At the DFT-r2SCAN level, MoFeNi14 in P4/mmm shows a density of states within about 0.4 eV of the Fermi energy of 1.002 states/eV per atom, a degree of spin polarisation around EF of -56.92 % and a largest atomic spin magnetic moment of 3.297 μ_B. According to DFT-r2SCAN, an aluminum atom occupying a silicon lattice site (site 2 of 3) in SrSi6 in Cmcm (sublattice concentration 1/36) has a density of states within about 0.4 eV of the Fermi energy of 0.258 states/eV per atom. At the DFT-HSE06 level, W substituting for Zr in ZrPdAg in P4/nmm (1 in 8) shows a density of states within about 0.4 eV of the Fermi energy of 0.322 states/eV per atom. According to DFT-PBEsol, neutral antisite tantalum on the nickel sublattice (12-fold site) in TaNi7As2 in I4/mmm (50-atom host supercell) has a density of states within about 0.4 eV of the Fermi energy of 0.614 states/eV per atom. At the optB88-vdW level, Mg3IrAu2 in P4/mmm shows a density of states within about 0.4 eV of the Fermi energy of 0.306 states/eV per atom. According to r²SCAN-L, Ca2Ir4ZnSi3 in P-4m2 has a density of states within about 0.4 eV of the Fermi energy of 0.353 states/eV per atom. At the r²SCAN+SOC level, Si substituting for C in Y4CTe2 in P-1 (1 in 5) shows a density of states within about 0.4 eV of the Fermi energy of 0.585 states/eV per atom. According to DFT-HSE06, an arsenic atom occupying a silicon lattice site in Pt5PbSi in P4/mmm (sublattice concentration 1/4) has a density of states within about 0.4 eV of the Fermi energy of 0.168 states/eV per atom. At the DFT-HSE06 level, a tin atom occupying an aluminum lattice site in Mg2RhAl4Ge2 in C2/m (sublattice concentration 1/16) shows a density of states within about 0.4 eV of the Fermi energy of 0.207 states/eV per atom. According to DFT-PBEsol, Pd3Se4 in C2/m has a density of states within about 0.4 eV of the Fermi energy of 0.487 states/eV per atom, a polycrystalline shear modulus in the Voigt-Reuss-Hill approximation of 26.10 GPa, a VRH Young's modulus of 71.68 GPa, a Voigt-Reuss-Hill Poisson ratio ν_VRH of 0.373, a longitudinal sound speed in the polycrystalline material of 4.025 km s⁻¹ and a polycrystalline shear wave velocity of 1.810 km s⁻¹. According to r²SCAN+rVV10, a germanium atom occupying a gallium lattice site in Ti4AuGaC2 in P-6m2 (sublattice concentration 1/4) has a density of states within about 0.4 eV of the Fermi energy of 0.524 states/eV per atom. According to SG4, La2TiIr4P3 in P-4m2 has a density of states within about 0.4 eV of the Fermi energy of 0.557 states/eV per atom. At the revTPSS level, Ta5W3 in R32 shows a density of states within about 0.4 eV of the Fermi energy of 0.978 states/eV per atom. According to DFT-PBEsol, Sr2CaMgCu4P4 in C2/m (remark: doubtful: it relaxed to a cell whose proportions differ from the given one's by over 8%) has a density of states within about 0.4 eV of the Fermi energy of 0.142 states/eV per atom, a frequency of the highest optical mode at Γ in the computed cell of 344.6 cm^-1 and an excess enthalpy over a mechanical mixture of P-3m1 SrCaCu2P2 and P-3m1 SrMgCu2P2 of 16.24 meV per atom. At the DFT-r2SCAN level, a rhodium atom occupying an iridium lattice site in Y2IrSi2 in C2/m (sublattice concentration 1/6) shows a density of states within about 0.4 eV of the Fermi energy of 0.562 states/eV per atom. According to GFN1-xTB (tight binding), Li substituting for Si (next to 1 C) in Ge5Si2C9 in Pm (25% Li) (remark: doubtful: it relaxed to a cell whose proportions differ from the given one's by over 8%) has a density of states within about 0.4 eV of the Fermi energy of 0.225 states/eV per atom. At the DFT-PBEsol level, a titanium atom occupying a nickel lattice site in CuAl2-type Ta2Ni (sublattice concentration 1/8) shows a density of states within about 0.4 eV of the Fermi energy of 0.937 states/eV per atom. According to BEEF-vdW, CrPd6Zn in Pmmm has a density of states within about 0.4 eV of the Fermi energy of 0.951 states/eV per atom and a largest atomic spin magnetic moment of 2.944 μ_B. According to DFT-PBEsol, a rhenium atom occupying an iron lattice site in L12 Fe3Ge (x_Re = 4.17%) has a density of states within about 0.4 eV of the Fermi energy of 0.906 states/eV per atom, a degree of spin polarisation around EF of -46.32 %, a total magnetization of the cell of 50.36 μ_B and a largest atomic spin magnetic moment of 2.292 μ_B. According to DFT-PBEsol, Hf5C3Si2 in C2/m has a density of states within about 0.4 eV of the Fermi energy of 0.282 states/eV per atom. According to DFT-PBEsol, a manganese atom occupying a titanium lattice site in TiCu5 in F-43m (sublattice concentration 1/4) has a density of states within about 0.4 eV of the Fermi energy of 0.584 states/eV per atom, a degree of spin polarisation around EF of -0.49 % and a largest atomic spin magnetic moment of 3.749 μ_B. According to HLE17, a lithium atom occupying a silicon lattice site in YSi2 in P6/mmm (x_Li = 12.5%) has a density of states within about 0.4 eV of the Fermi energy of 0.383 states/eV per atom. According to DFT-HSE06, an antimony atom occupying a bismuth lattice site in PtBi2 in P-3m1 (x_Sb = 16.7%) has a density of states within about 0.4 eV of the Fermi energy of 0.441 states/eV per atom. According to HISS, neutral antisite tungsten on the magnesium sublattice in Mg2WRh3 in P4/mmm (24-atom host supercell) has a density of states within about 0.4 eV of the Fermi energy of 0.381 states/eV per atom. At the MS-PBEl level, a selenium atom occupying an antimony lattice site (next to 4 Ga) in Ga3Al2P3Sb2 in R3m (sublattice concentration 1/8) shows a density of states within about 0.4 eV of the Fermi energy of 0.160 states/eV per atom. According to SOGGA11, a neutral hafnium self-interstitial in Hf2NbAl in Cmcm (32-atom host supercell) has a density of states within about 0.4 eV of the Fermi energy of 0.900 states/eV per atom. According to WC, an iron atom occupying an iridium lattice site in Cu3Au-type VIr3 (x_Fe = 16.7%) has a density of states within about 0.4 eV of the Fermi energy of 0.789 states/eV per atom, a degree of spin polarisation around EF of -24.08 %, a total magnetization of the cell of 1.247 μ_B and a largest atomic spin magnetic moment of 1.813 μ_B. At the optB88-vdW level, Zr3TaS8 in R-3m shows a density of states within about 0.4 eV of the Fermi energy of 0.327 states/eV per atom. At the r²SCAN-L level, Ge5Si9C2 in Pmm2 shows a density of states within about 0.4 eV of the Fermi energy of 0.033 states/eV per atom. According to DFT-r2SCAN, a neutral Bi vacancy in AgBi2F8 in C2/m (33-atom cell) (remark: doubtful: the average over energy may be far from the value at the Fermi level itself, and can even change the other way) has a density of states within about 0.4 eV of the Fermi energy of 0.176 states/eV per atom. At the r²SCAN+SOC level, Ba2CaTaO6 in C2/m shows a density of states within about 0.4 eV of the Fermi energy of 0.865 states/eV per atom. According to DFT-HSE06, HfMoWO9 in P4mm has a density of states within about 0.4 eV of the Fermi energy of 0.143 states/eV per atom, a degree of spin polarisation around EF of -98.75 % and a largest atomic spin magnetic moment of 0.561 μ_B.